When a substitutional silicon impurity at the arsenic site (Si_As) in monoclinic Ga6P4AsSb (No. 6) (on 1 of 4 sublattice sites) is calculated with HSE06 (remark: doubtful: it includes the strain energy of another functional's geometry), the substitution energy E_sub is 1.49 eV. We ran r2SCAN+D3(BJ) on a substitutional chlorine impurity at the oxygen site (Cl_O) (site 1 of 2) in tetragonal ScGe2TaO8 (No. 119) (on 1 of 32 sublattice sites) and found that its substitution energy E_sub is 4.43 eV. When a substitutional silver impurity at the titanium site (Ag_Ti) in Cu3Au-type TiPt3 (on 1 of 8 sublattice sites) is calculated with MACE-MPA-0 (machine-learned potential), the substitution energy E_sub is 2.75 eV. When a substitutional manganese impurity at the scandium site (Mn_Sc) in rock-salt scandium monosulfide (on 1 of 16 sublattice sites) is calculated with r²SCAN, the substitution energy E_sub is 2.13 eV.